Computed values

Crystal, Case, Functional, Result
transition state of the gas-phase abstraction Ru(dmpd)2 + CH3 → Ru(CH3C(CH2)CHC(CH2)CH2)(dmpd) + CH4, "doublet path; dmpd: 2,4-dimethylpentadienyl", ωB97X-D3(BJ), r(C–H) for the bond being broken 1.29 Å; Mayer bond order for the C-H bond being cleaved 0.56; incipient C–H bond distance 1.41 Å; Mayer's bond order for the nascent carbon-hydrogen bond 0.49
gas-phase abstraction Ru(cymene)(chd) + H → Ru(cyclo[C(CH(CH3)2)CHCHC(CH2)CHCH])(chd) + H2, "chd: 1,3-cyclohexadiene, cymene: p-cymene", ωB97X-D3(BJ), d(C-H) for the reacting bond of reactant 1 1.10 Å; MBO(C–H) for the reacting bond in the first reactant 0.96; net charge on the Ru atom in reactant 1 by Hirshfeld partitioning 0.32 e; Hirshfeld charge q(C) at the first reactant's reaction site -0.11 e
the gas-phase abstraction Ti(N(CH3)2)3Cp + H → Ti(CH3NCH2)(N(CH3)2)2Cp + H2, -, ωB97X-D3(BJ), d(C-H) for the reacting bond of reactant 1 1.11 Å; MBO(C–H) for the reacting bond in the first reactant 0.95; net charge on the Ti atom in reactant 1 by Hirshfeld partitioning 0.44 e; Hirshfeld charge q(C) at the first reactant's reaction site -0.07 e
transition state of the gas-phase abstraction Ru(EtCp)2 + CH3 → Ru(cyclo[C(CHCH3)CHCHCHCH])(EtCp) + CH4, reaction path with spin multiplicity 2, ωB97X-D3(BJ), r(C–H) for the bond being broken 1.29 Å; Mayer bond order for the C-H bond being cleaved 0.54; incipient C–H bond distance 1.41 Å; Mayer's bond order for the nascent carbon-hydrogen bond 0.50
transition state of the gas-phase abstraction Ru(EtCp)2 + OH → Ru(cyclo[C(CH2CH2)CHCHCHCH])(EtCp) + H2O, reaction path with spin multiplicity 2, ωB97X-D3(BJ), r(C–H) for the bond being broken 1.21 Å; Mayer bond order for the C-H bond being cleaved 0.69; incipient O–H bond distance 1.32 Å; Mayer's bond order for the nascent oxygen-hydrogen bond 0.38
the reactant complex of the gas-phase reaction CH3CH2OH + Si(O)(OSiH3)3 → CH3CHOH + Si(OH)(OSiH3)3, "doublet; second reactant: a molecular model of a non-bridging oxygen, which is an Si-O radical; surface modeled: silica", ωB97X-D3(BJ), carbon–hydrogen distance for the bond that the reaction cleaves 1.10 Å; carbon-hydrogen bond order from Mayer analysis for the bond that the reaction breaks 0.95; O–H separation for the bond created by the reaction 2.84 Å; bond order (Mayer) of the O–H bond formed on going from reactants to products 0.00
product complex of the gas-phase reaction Si(CH3)2(N(CH3)2)2 + Si(O)(OSiH3)3 → Si(CH2)(CH3)(N(CH3)2)2 + Si(OH)(OSiH3)3, "doublet; second reactant: a molecular model of a non-bridging oxygen, which is an Si-O radical; surface modeled: silica", ωB97X-D3(BJ), carbon–hydrogen distance for the bond that the reaction cleaves 3.22 Å; carbon-hydrogen bond order from Mayer analysis for the bond that the reaction breaks 0.00; O–H separation for the bond created by the reaction 1.00 Å; bond order (Mayer) of the O–H bond formed on going from reactants to products 0.85
reactant complex of the gas-phase abstraction Nb((CH3)3CN)(N(CH3)2)3 + H → Nb((CH3)3CN)(CH3NCH2)(N(CH3)2)2 + H2, total electron spin 1/2, ωB97X-D3(BJ), carbon–hydrogen distance for the bond that the reaction cleaves 1.10 Å; carbon-hydrogen bond order from Mayer analysis for the bond that the reaction breaks 0.94; internuclear distance R(H–H) of the bond created by the reaction 2.80 Å; bond order (Mayer) of the H-H bond created by the reaction 0.00
reactant complex of the gas-phase abstraction Ir(MeCp)(chd) + NH2 → Ir(cyclo[CH2CHCHCHCHCH])(MeCp) + NH3, "doublet; chd: 1,3-cyclohexadiene", ωB97X-D3(BJ), carbon–hydrogen distance for the bond that the reaction cleaves 1.10 Å; carbon-hydrogen bond order from Mayer analysis for the bond that the reaction breaks 0.92; N–H separation for the bond created by the reaction 2.57 Å; bond order (Mayer) of the N–H bond formed on going from reactants to products 0.00
gaseous CHFI2⁺, "doublet, rearranged, cation of: fluorodiiodomethane", ωB97X-D3(BJ), r(C-H) 1.088 Å; r(C-F) 1.318 Å; smallest C–I separation 2.129 Å
reactant complex of the gas-phase abstraction Rh(cod)Cp + OH → Rh(cyclo[CH2CH2CHCHCH2CHCHCH])Cp + H2O, "doublet; cod: 1,5-cyclooctadiene", ωB97X-D3(BJ), carbon–hydrogen distance for the bond that the reaction cleaves 1.10 Å; carbon-hydrogen bond order from Mayer analysis for the bond that the reaction breaks 0.91; O–H separation for the bond created by the reaction 2.49 Å; bond order (Mayer) of the O–H bond formed on going from reactants to products 0.03
the transition state of the gas-phase abstraction Rh(acac)3 + OH → Rh(CH3C(O)CHC(CH2)O)(acac)2 + H2O, doublet path; acac: acetylacetonate, ωB97X-D3(BJ), r(C–H) for the bond being broken 1.23 Å; Mayer bond order for the C-H bond being cleaved 0.66; incipient O–H bond distance 1.32 Å; Mayer's bond order for the nascent oxygen-hydrogen bond 0.37
gaseous CH3CHCHC(CH3)O, -, PBE0-D3(BJ), C-H bond distance 1.09 Å; shortest C–C bond 1.330 Å; longest bonded C-C distance 1.51 Å; C-O bond distance 1.21 Å
reactant complex of the gas-phase abstraction Rh(EtCp)(chd) + H → Rh(cyclo[C(CHCH3)CHCHCHCH])(chd) + H2, "doublet; chd: 1,3-cyclohexadiene", ωB97X-D3(BJ), carbon–hydrogen distance for the bond that the reaction cleaves 1.10 Å; carbon-hydrogen bond order from Mayer analysis for the bond that the reaction breaks 0.94; internuclear distance R(H–H) of the bond created by the reaction 3.16 Å; bond order (Mayer) of the H-H bond created by the reaction 0.00
the gas-phase abstraction Ru(CH2CHCHCH2)(PhEt) + H → Ru(cyclo[C(CH2CH2)CHCHCHCHCH])(CH2CHCHCH2) + H2, PhEt: ethylbenzene, ωB97X-D3(BJ), d(C-H) for the reacting bond of reactant 1 1.10 Å; MBO(C–H) for the reacting bond in the first reactant 0.97; net charge on the Ru atom in reactant 1 by Hirshfeld partitioning 0.32 e; Hirshfeld charge q(C) at the first reactant's reaction site -0.12 e
gas-phase abstraction Ru(CH2CHCHCH2)(PhEt) + Cl → Ru(cyclo[C(CHCH3)CHCHCHCHCH])(CH2CHCHCH2) + HCl, PhEt: ethylbenzene, ωB97X-D3(BJ), d(C-H) for the reacting bond of reactant 1 1.10 Å; MBO(C–H) for the reacting bond in the first reactant 0.94; net charge on the Ru atom in reactant 1 by Hirshfeld partitioning 0.32 e; Hirshfeld charge q(C) at the first reactant's reaction site -0.07 e
gaseous HCN⁺, "doublet, cation of: hydrogen cyanide", ωB97X-D3(BJ), r(C-H) 1.095 Å; r(C-N) 1.207 Å; H–C–N angle 180 °
gas-phase abstraction Ir(acac)(CO)2 + Cl → Ir(CH3C(O)CHC(CH2)O)(CO)2 + HCl, acac: acetylacetonate, ωB97X-D3(BJ), d(C-H) for the reacting bond of reactant 1 1.10 Å; MBO(C–H) for the reacting bond in the first reactant 0.95; net charge on the Ir atom in reactant 1 by Hirshfeld partitioning 0.09 e; Hirshfeld charge q(C) at the first reactant's reaction site -0.11 e
gas-phase abstraction Ru(EtCp)2 + CH3 → Ru(cyclo[C(CHCH3)CHCHCHCH])(EtCp) + CH4, -, ωB97X-D3(BJ), d(C-H) for the reacting bond of reactant 1 1.10 Å; MBO(C–H) for the reacting bond in the first reactant 0.94; net charge on the Ru atom in reactant 1 by Hirshfeld partitioning 0.30 e; Hirshfeld charge q(C) at the first reactant's reaction site -0.07 e
formation of Al(CH3CH)(C2H5)2 and CH4 from Al(C2H5)3 and CH3 via gas-phase abstraction, -, ωB97X-D3(BJ), d(C-H) for the reacting bond of reactant 1 1.11 Å; MBO(C–H) for the reacting bond in the first reactant 0.90; net charge on the Al atom in reactant 1 by Hirshfeld partitioning 0.57 e; Hirshfeld charge q(C) at the first reactant's reaction site -0.26 e
the gas-phase abstraction Ru(Me-amd)2(CO)2 + H → Ru(CH3NC(CH3)NCH2)(Me-amd)(CO)2 + H2, "Me-amd: N,N'-dimethylacetamidinate", ωB97X-D3(BJ), d(C-H) for the reacting bond of reactant 1 1.10 Å; MBO(C–H) for the reacting bond in the first reactant 0.96; net charge on the Ru atom in reactant 1 by Hirshfeld partitioning 0.42 e; Hirshfeld charge q(C) at the first reactant's reaction site -0.07 e
pre-reactive complex of the abstraction SiH(CH3)3 + O → SiH(CH2)(CH3)2 + OH in the gas phase, S = 1, ωB97X-D3(BJ), carbon–hydrogen distance for the bond that the reaction cleaves 1.10 Å; carbon-hydrogen bond order from Mayer analysis for the bond that the reaction breaks 0.93; O–H separation for the bond created by the reaction 3.04 Å; bond order (Mayer) of the O–H bond formed on going from reactants to products 0.00
gaseous SiF2(CH3)2, -, PBE0-D3(BJ), C-H bond distance 1.09 Å; Si-C bond distance 1.84 Å; Si-F bond distance 1.60 Å
reactant complex of the gas-phase abstraction Ni(acac)2 + CH3 → Ni(CH3C(O)CHC(CH2)O)(acac) + CH4, quartet; acac: acetylacetonate, ωB97X-D3(BJ), carbon–hydrogen distance for the bond that the reaction cleaves 1.10 Å; carbon-hydrogen bond order from Mayer analysis for the bond that the reaction breaks 0.95; C–H separation for the bond created by the reaction 2.87 Å; bond order (Mayer) of the C–H bond formed on going from reactants to products 0.02
reactant complex of the gas-phase abstraction Pt(CH3)3Cp + H → Pt(CH2)(CH3)2Cp + H2, total electron spin 1/2, ωB97X-D3(BJ), carbon–hydrogen distance for the bond that the reaction cleaves 1.10 Å; carbon-hydrogen bond order from Mayer analysis for the bond that the reaction breaks 0.96; internuclear distance R(H–H) of the bond created by the reaction 3.09 Å; bond order (Mayer) of the H-H bond created by the reaction 0.00
transition state of the gas-phase abstraction reaction between Zn(CH3)2 and OH to give Zn(CH2)(CH3) and H2O, reaction path with spin multiplicity 2, ωB97X-D3(BJ), r(C–H) for the bond being broken 1.39 Å; Mayer bond order for the C-H bond being cleaved 0.50; incipient O–H bond distance 1.25 Å; Mayer's bond order for the nascent oxygen-hydrogen bond 0.41
reactant complex of the gas-phase abstraction Ru(dmbd)(CO)3 + NH2 → Ru(CH3C(CH2)C(CH2)CH2)(CO)3 + NH3, "doublet; dmbd: 2,3-dimethylbutadiene", ωB97X-D3(BJ), carbon–hydrogen distance for the bond that the reaction cleaves 1.10 Å; carbon-hydrogen bond order from Mayer analysis for the bond that the reaction breaks 0.95; N–H separation for the bond created by the reaction 2.64 Å; bond order (Mayer) of the N–H bond formed on going from reactants to products 0.00
the transition state of the gas-phase abstraction AlH(CH3)2 + OH → AlH(CH2)(CH3) + H2O, doublet path, ωB97X-D3(BJ), r(C–H) for the bond being broken 1.43 Å; Mayer bond order for the C-H bond being cleaved 0.45; incipient O–H bond distance 1.23 Å; Mayer's bond order for the nascent oxygen-hydrogen bond 0.45
reactant complex of the gas-phase abstraction Ir(MeCp)(chd) + O → Ir(cyclo[C(CH2)CHCHCHCH])(chd) + OH, "triplet; chd: 1,3-cyclohexadiene", ωB97X-D3(BJ), carbon–hydrogen distance for the bond that the reaction cleaves 1.10 Å; carbon-hydrogen bond order from Mayer analysis for the bond that the reaction breaks 0.94; O–H separation for the bond created by the reaction 3.11 Å; bond order (Mayer) of the O–H bond formed on going from reactants to products 0.00
reactant complex of the gas-phase abstraction Ru(C2H5)Cp(CO)2 + CH3 → Ru(CH3CH)Cp(CO)2 + CH4, total electron spin 1/2, ωB97X-D3(BJ), carbon–hydrogen distance for the bond that the reaction cleaves 1.10 Å; carbon-hydrogen bond order from Mayer analysis for the bond that the reaction breaks 0.94; C–H separation for the bond created by the reaction 2.75 Å; bond order (Mayer) of the C–H bond formed on going from reactants to products 0.02
transition state of the gas-phase abstraction Ni(EtCp)2 + OH → Ni(cyclo[C(CHCH3)CHCHCHCH])(EtCp) + H2O, reaction path with spin multiplicity 2, ωB97X-D3(BJ), r(C–H) for the bond being broken 1.18 Å; Mayer bond order for the C-H bond being cleaved 0.71; incipient O–H bond distance 1.57 Å; Mayer's bond order for the nascent oxygen-hydrogen bond 0.29
the gas-phase abstraction Ru(EtCp)(dmpd) + OH → Ru(cyclo[C(CHCH3)CHCHCHCH])(dmpd) + H2O, "dmpd: 2,4-dimethylpentadienyl", ωB97X-D3(BJ), d(C-H) for the reacting bond of reactant 1 1.10 Å; MBO(C–H) for the reacting bond in the first reactant 0.94; net charge on the Ru atom in reactant 1 by Hirshfeld partitioning 0.34 e; Hirshfeld charge q(C) at the first reactant's reaction site -0.07 e